Computed values

* bare TiN(100), F atom (in C4F5; bonded to C, and to Ti of the surface) of reacted hexafluorobutadiene (split into C4F5 (on Ti) and F (on Ti)), coverage 0.86 per nm²: r²SCAN on r²SCAN+rVV10 geometries (remark: other products may be lower) Bader charge on F in the ground state -0.69 e, atoms-in-molecules (AIM) charge on F with the core vacancy present and its charge counted -0.02 e, extra electrons in the adsorbate's Bader volumes with the core hole relative to the ground state (overestimate of charge transfer) 0.50
* clean tungsten (110) surface, reaction AcOH → OAc* + H* (by O-H scission; AcOH = acetic acid), 1.13 nm² cell: r²SCAN+rVV10 (remark: this method missed its lab check on barriers; the adsorbed molecule has a nearly broken bond) barrier height measured from the adsorbed state 0.99 eV
* Al(C2H5)2Cp adsorbed on Al/Co-terminated CoAl(110): optB88-vdW//rev-vdW-DF2 (remark: the same calculation in rev-vdW-DF2 missed its lab check on binding energies) Gibbs free energy change on adsorption (harmonic) at 200 °C and 10 Pa -1.20 eV, Gibbs free energy change on adsorption (harmonic) at 300 °C and 10 Pa -0.86 eV, Gibbs free energy change on adsorption (harmonic) at 400 °C and 10 Pa -0.52 eV
* the gas-phase dissociative electron attachment e⁻ + HfCp(OH)2 → Hf(OH)2⁻ + Cp: PBE0-D3(BJ)//ωB97X-D3(BJ) (remark: not checked against measurements) thermochemical threshold at 0 K 4.06 eV
* c-BN, substitutional aluminum impurity at the boron site, neutral, 1e20 defects/cm³: PBEsol (partly with r²SCAN force constants) + T-matrix and Boltzmann transport (remark: the same calculation in r2SCAN missed its lab check) mean inverse phonon lifetime at 3 THz from the defect mass difference alone 0.041 ns⁻¹, mean inverse phonon lifetime at 4 THz from the defect mass difference alone 0.14 ns⁻¹, mean inverse phonon lifetime at 6 THz from the defect mass difference alone 0.90 ns⁻¹, mean inverse phonon lifetime at 8 THz from the defect mass difference alone 4.1 ns⁻¹, mean inverse phonon lifetime at 12 THz from the defect mass difference alone 61 ns⁻¹, mean inverse phonon lifetime at 16 THz from the defect mass difference alone 73 ns⁻¹
* H2 adsorbed on Ru(0001) precovered with 1.9 dmbd per nm², 1.59 nm² cell, dmbd: 2,3-dimethylbutadiene: optB88-vdW//rev-vdW-DF2 (remark: the same calculation in rev-vdW-DF2 missed its lab check on clean surfaces; an adsorbed state may be short-lived; it may split as it lands; the clean surface's cell may differ in width) change in adsorption energy relative to the clean surface (positive = weaker binding) 0.14 eV
* isolated P⁰–Ca⁰ atom pair, lowest electronic state found, spin-unrestricted: scalar-relativistic r²SCAN spin-squared expectation value ⟨S²⟩ at 0.15 Å 3.75, spin-squared expectation value ⟨S²⟩ at 0.2 Å 3.75, spin-squared expectation value ⟨S²⟩ at 0.25 Å 3.75, spin-squared expectation value ⟨S²⟩ at 0.3 Å 3.75, spin-squared expectation value ⟨S²⟩ at 0.35 Å 0.75, spin-squared expectation value ⟨S²⟩ at 0.4 Å 0.75
* α-Al2O3, complex formed by a substitutional gallium impurity at the aluminum site and a substitutional carbon impurity at the oxygen site, charge -2: r2SCAN Q_O (Bader, single atom at r = 2.7 Å from the defect centre) -1.69 e, Q_O (Bader, single atom at r = 3.0 Å from the defect centre) -1.59 e, Q_O (Bader, single atom at r = 3.1 Å from the defect centre) -1.66 e, Q_O (Bader, single atom at r = 3.2 Å from the defect centre) -1.61 e, Q_Al (Bader, single atom at r = 3.3 Å from the defect centre) 2.50 e, Q_O (Bader, single atom at r = 3.6 Å from the defect centre) -1.59 e